First-principles data

[HSE06, with the vacuum from r2SCAN+rVV10] tetragonal BiOI [P4/nmm], (001) surface, against: InP: ionization energy (HSE06) = 6.95 eV, E_vac − EC (HSE06) = 4.62 eV
[r2SCAN+rVV10] Ti4Sb2H [I4/mmm]: D_calc = 6.40 g/cc, energy relative to the most stable decomposition products = -36 meV per atom, cohesive energy Ec = 4.55 eV per atom, D(EF) = 0.50 per eV per atom
[diode avalanche simulation with ionisation coefficients from HSE06-matched PBE bands and PBE phonons] 1.5 µm of AlSb, doped to 1e15 cm⁻³: reverse breakdown voltage = 45.3 V
[r2SCAN] InIrSc [Pnma]: D_calc = 10.06 g/cc, energy relative to the most stable decomposition products = 54 meV per atom, cohesive energy Ec = 5.24 eV per atom, D(EF) = 0.51 per eV per atom
[r2SCAN] KNb2S4 [Pmm2]: heat of formation = -1.5 eV per atom
[r2SCAN] sodium yttrium tetrafluoride [P4/mmm]: D_calc = 4.00 g/cc, cohesive energy Ec = 5.43 eV per atom; vs observed: NaYF4 (β, fluorite structure, Fm-3m): density = 3.87 g/cm³ (298 K)
[r2SCAN] yttrium oxysulphate [C2/c]: ε∞ (r2SCAN) = 3.51
[PBEsol] Si: silicon with 2 O and 1 H added, in charge state −1, structure ff28cb: energy relative to the initial configuration = -0.15 eV
[r2SCAN+rVV10] rubidium niobate(1 1 0) surface [P4mm]: valence band maximum below the vacuum level = 6.1 eV
[r2SCAN] N5Ti4 [C2/m]: D_calc = 4.65 g/cc, cohesive energy Ec = 6.47 eV per atom, D(EF) = 0.30 per eV per atom
[RPBE] GePRh(1 0 0) surface [P2_1/c]: RPBE-calculated carbon adsorption energy ΔE_C* = 3.90 eV, E_ads of CH3 (RPBE) = 0.60 eV, energy of adsorption of C minus that of CH3 using the Hammer–Hansen–Nørskov revised PBE (RPBE) functional = 3.29 eV
[PET-MAD, on a structure that it relaxed and DFT didn't] GeRh2Si(0 1 1) surface [P2_1/m]: COOH adsorption energy from relaxation with a machine-learned potential = -1.48 eV, HCOO adsorption energy from relaxation with a machine-learned potential = -2.10 eV, MLFF-predicted Ead of COOH minus that of HCOO on the MLFF-relaxed structure = 0.62 eV